r2SCAN ΔSCF on HSE06 geometries gives an added F atom (bonded to 1 Al at 1.74 Å; 0.4 Å into the amorphous SiO2 from the interface) at an O vacancy with added 2 F (charge 0; 0.2 Å into the amorphous Al2O3 from the interface) in a stack of amorphous SiO2 with an amorphous Al2O3 overlayer (remark: atoms' shifts narrowly missed their lab check; one small model of the interface) a XPS binding energy of F 1s from the valence-band edge of amorphous Al2O3, with single-line calibration to experiment of 682.10 eV.